Formula; Space group; Theory; Hole effective mass (harmonic mean over directions) [mₑ]
InGaAl2Sb4; Cm; PBE+D3; 0.097